DFT results

When the (101) face of L10 TiGa (P4/mmm, No. 123) is calculated with r2SCAN+rVV10, the surface energy is 1.94 J/m2. When the (001) surface of CsIn3Br4 (Pmmn) is calculated with r2SCAN+rVV10, the surface energy is 0.18 J/m2. We ran DFT-r2SCAN on the (01-12) face of MgSO4 (magnesium sulphate) (R-3c, No. 167) and found that its surface energy is 0.44 J/m2. When the (110) face of cubic zirconium oxide sulfide is calculated with DFT-r2SCAN, the surface energy is 0.95 J/m2. When the (100) face of LaBSe3 (P21/c, No. 14) is calculated with r2SCAN+rVV10, the surface energy is 0.44 J/m2. When the (110) surface of SrPd3 (Pm-3m) is calculated with DFT-r2SCAN, the surface energy is 0.85 J/m2. When the (211) face of CsCl-type IrAl is calculated with DFT-r2SCAN, the surface energy is 2.38 J/m2. When the (110) surface of CsCl-type RuSi (Pm-3m) is calculated with r2SCAN+rVV10, the surface energy is 2.00 J/m2. We ran DFT-PBE on the (110) surface of PtHg4 (Im-3m) and found that its surface energy is 0.46 J/m2. When the (001) face of KH4F5 (I-42m, No. 121) is calculated with r2SCAN+rVV10, the surface energy is 0.17 J/m2. When the (0001) surface of NaHf4P5 (P63/mmc) (another cut) is calculated with DFT-r2SCAN, the surface energy is 0.89 J/m2. When the (210) face of CaAu (Pm-3m, No. 221) is calculated with DFT-PBE, the surface energy is 0.75 J/m2. When the (110) face of La3Y (Pm-3m, No. 221) is calculated with DFT-PBE, the surface energy is 0.86 J/m2. We ran r2SCAN+rVV10 on the (103) face of Hf2Pd (I4/mmm, No. 139) and found that its surface energy is 2.02 J/m2. When the (0001) surface of LaSCl (R-3m) is calculated with r2SCAN+rVV10, the surface energy is 0.31 J/m2. When the (331) face of 3C-aluminium nitride is calculated with r2SCAN+rVV10 (remark: may be polar), the surface energy is 3.50 J/m2. When the (100) surface of antiperovskite Yb3SnO (Pm-3m) is calculated with r2SCAN+rVV10, the surface energy is 1.28 J/m2. When the (101) face of Li2BeO2 (I-42d, No. 122) is calculated with DFT-r2SCAN, the surface energy is 0.86 J/m2. We ran r2SCAN+rVV10 on the (001) surface of RaNi2Si2 (Cmcm) (no spin) and found that its surface energy is 0.93 J/m2. When the (10-11) surface of Lu (P63/mmc) is calculated with DFT-PBE, the surface energy is 1.11 J/m2. We ran DFT-r2SCAN on the (10-11) face of BeZnAl6As8 (P3m1, No. 156) (remark: perhaps lowered by a distortion) and found that its surface energy is 0.71 J/m2. We ran DFT-r2SCAN on the (103) face of TbRh2Si2 (I4/mmm, No. 139) and found that its surface energy is 1.74 J/m2. When the (111) face of YAu (Cmcm, No. 63) is calculated with r2SCAN+rVV10, the surface energy is 1.25 J/m2. We ran DFT-PBE on the (001) surface of CsCo2P2 (I4/mmm) (no spin) and found that its surface energy is 0.22 J/m2. When the (21-30) face of Ra3ScPo2S3 (P63/mcm, No. 193) is calculated with r2SCAN+rVV10, the surface energy is 0.57 J/m2. When the (101) surface of CaLa2PtGe2 (Pnma) is calculated with DFT-r2SCAN, the surface energy is 0.66 J/m2. We ran DFT-r2SCAN on the (010) face of PrFeSi2 (P21/m, No. 11) and found that its surface energy is 1.22 J/m2. When the (210) face of Os2ZrAl (Fm-3m, No. 225) is calculated with DFT-r2SCAN, the surface energy is 2.49 J/m2. When the (210) surface of B2 RhGa (Pm-3m) is calculated with DFT-r2SCAN, the surface energy is 1.52 J/m2. We ran DFT-r2SCAN on the (30-1) surface of AcPt2Si2 (C2/m) and found that its surface energy is 1.13 J/m2. We ran DFT-PBE on the (111) surface of Ca2Ir (Fm-3m) and found that its surface energy is 0.59 J/m2. We ran DFT-PBE on the (311) face of cubic Laves phase SrRh2 and found that its surface energy is 1.21 J/m2.